BaZn2Al (space group R-3m), (11-20) slab, thickness t = 8.8 Å / r2SCAN meta-GGA / electron work function 3.19 eV